Computed values

1. PbSnNaKBr6 in R3: r2SCAN hole effective mass (harmonic mean over directions) 0.508 m_0, max. Γ phonon freq. (computed cell) 150.8 1/cm, ΔE_mix vs. R3 KNaPb2Br6 and R3 KNaSn2Br6 3.274 meV/atom
2. TlHgAs3O6 in R3: vdW-DF hole effective mass (harmonic mean over directions) 1.117 m_0
3. Pb3CaTe4 in Cmmm: BEEF-vdW (remark: doubtful) hole effective mass (harmonic mean over directions) 0.159 m_0
4. Sn3SbO4F3 in R3: r2SCAN+rVV10 hole effective mass (harmonic mean over directions) 2.526 m_0
5. BiLa3S3 in C2/m: PBEsol hole effective mass (harmonic mean over directions) 0.377 m_0
6. Al2SSe2 in Cm: r2SCAN hole effective mass (harmonic mean over directions) 0.863 m_0
7. BeMgCsI5 in P1: PBEsol (remark: doubtful) hole effective mass (harmonic mean over directions) 1.033 m_0
8. Sr4Br3Cl5 in Pm: LDA hole effective mass (harmonic mean over directions) 1.323 m_0, ΔE_mix vs. Pnma SrBr2 and Pnma SrCl2 11.43 meV/atom
9. Al2MgSe4 in P-42m: rev-vdW-DF2 (remark: doubtful) hole effective mass (harmonic mean over directions) 0.880 m_0
10. SrSiNb2O8 in C2/m: LDA hole effective mass (harmonic mean over directions) 1.558 m_0
11. CuPN2 in I-42d: PBEsol hole effective mass (harmonic mean over directions) 1.742 m_0, shear modulus (VRH average) 104.4 GPa, Young's modulus (Voigt–Reuss–Hill average) 271.3 GPa, elastic stiffness coefficient c11 312.9 GPa, elastic stiffness coefficient c12 165.1 GPa
12. Ag2ZnSiSe4 in Pmn21: mBEEF hole effective mass (harmonic mean over directions) 0.628 m_0